{"formula": "CuRb₂Sc₃O₆", "sg": "C2/m", "xc": "HSE06 hybrid DFT", "remark": "doubtful: the cell and its end members may not have kept one structure", "formation energy referenced to the R3̄m phases of ScCuO₂ and ScRbO₂ [meV atom⁻¹]": 135.7}